Simulation summary

## LaAs2P3 (P21/m)
DFT (r2SCAN) results
E_form: -0.65 eV per atom

## zirconium iron phosphide ZrFeP (#189), (11-21) slab
RPBE results
adsorption energy of intact N2 (RPBE): -0.54 eV

## niobium indium carbide Nb3In2C2 (#164), (0001) slab, sites: 2
the study of adsorption in the RPA (on RPBE's orbitals and r²SCAN's structures) results
adsorption energy of CO in the random phase approximation: 0.23 eV
ΔE_RPA(top − best non-top site) for CO: -0.04 eV

## OsSbS (#14), elements: metals
r²SCAN+rVV10 results
ΔE for the lowest-energy site swap of two unlike atoms: 6.09 eV